{"formula": "ScTaRu2Si2", "sg": "Pmn21", "case": "(100) surface, 4.0 Å film", "xc": "r2SCAN+rVV10", "near-Fermi-level density of states (DOS, window half-width ≈ 0.2 eV) [states/eV per atom]": 0.627}
{"formula": "NbTaSc2O8", "sg": "P2, No. 3", "xc": "GGA-PBEsol", "average electron effective mass [mₑ]": 1.94}